DFT results

Calculations on an O atom (bonded to 1 In, 1 Ga and 1 Zn; 3.03 Å from the defect) at an O vacancy holding two H (charge 0; as two H on metals; the missing O was bonded to 1 In, 1 Ga and 1 Zn; nearest metals Zn at 2.6 Å, In at 2.6 Å, Ga at 2.7 Å, Zn at 2.9 Å and Zn at 3.2 Å) in low-density non-crystalline InGaZnO4 (mass density 5.53 g/cm³) with HSE06 on r2SCAN geometries (remark: such values missed their lab check; a learned potential made the glass) yield a NQCC C_Q for ¹⁷O of 5.46 MHz.